Calculations on gaseous Bi(NCO)3 with PBE0-D3(BJ) yield a coordination bond length Bi-N, central atom to ligand of 2.124 Å, an IAO atomic charge at the Bi center of 1.42 e and a q_Bader(Bi), central atom of 1.78 e. Calculations on gaseous Bi(NH2) (name: amidobismuth) with ωB97X-D3(BJ) yield a Bi-N internuclear distance of 2.126 Å.